Simulation summary

SrZrO$_3$ perovskite (biaxially strained (001) film, ε = -1%, space group P21/m, pseudo-cubic frame with a ≤ b) was studied in r2SCAN+rVV10 (remark: this method missed its lab check; r2SCAN+rVV10 missed a lab check of how strain shifts anatase's soft mode), where its soft-mode wavenumber along a equals 150 cm⁻¹, its frequency of the soft mode polarized along b equals 121 cm⁻¹, its soft phonon frequency for polarization along c equals 150 cm⁻¹, its Δε$_{soft}$/ε$_{ion}$ along a equals 0.19, its fraction of the b-axis ionic permittivity due to the soft mode equals 0.19 and its relative contribution of the soft mode to the lattice dielectric constant along c equals 0.14.
the aqueous cleavage of the Si-O bond of Si(OH)2-O in the ring Si(OH)2O(SiH2O) (a cluster model of strained SiO2) by HF with H3O⁺ (associative reaction path, 1 M etchant as a preformed complex, 3 added explicit waters) was studied in DLPNO-CCSD(T)/CBS//B3LYP-D4 plus ωB97M-V/SMD solvation (remark: this method missed its lab check; in ωB97M-V/SMD it lies below a neighboring minimum, so is no barrier from that side), where its free-energy change from the separated reactants to the second transition state (Si–O bond scission accompanied by hydrogen transfer) at 25 °C equals -17.9 kJ mol⁻¹.
An O atom (bonded to 3 Ga; 2.59 Å from the defect) at an O vacancy holding two H (charge 0; as two H on metals; the missing O was bonded to 3 Ga; nearest metals Ga at 1.6 Å, Ga at 1.8 Å, Ga at 2.7 Å, Ga at 2.8 Å and Ga at 3.4 Å) in amorphous Ga$_2$O$_3$ (a-Ga$_2$O$_3$) was studied in r2SCAN meta-GGA (remark: not checked against measurements; a learned potential made the glass; with the core hole its sign may differ), where its initial-state ΔBE(O 1s) vs. the O mean in the defect-free film equals -0.19 eV and its initial-state O 1s core-level binding energy shift relative to the same atom in the defect-free structure equals -0.21 eV.
Within transition-state theory on optB88-vdW//r2SCAN+rVV10, the reaction Hf(NMe2)4 → C8H23HfN4* + H* (by C-H scission; Hf(NMe2)4 = tetrakis(dimethylamido)hafnium) at a full inhibitor layer of N,N-dimethylaniline (bound by PhNMe2 → C8H10N* + ½ H2; 2.0 per nm²) on bare W(110) surface (1.48 nm² slab cell, gas phase at 10 Pa) (remark: not checked against measurements; assumes that the H is carried off; with estimated vibrations) is found to have a log10 of the site-normalised net rate (s⁻¹) at 150 °C, parallel reactions not considered of -10.7, a log10 of the site-normalised net rate (s⁻¹) at 250 °C, parallel reactions not considered of -10.0 and a log10 of the site-normalised net rate (s⁻¹) at 350 °C, parallel reactions not considered of -9.4.